First-principles data

gaseous ScOBr, name: bromooxoscandium
functional: ωB97X-D3(BJ)
zero-point energy correction: 0.090 eV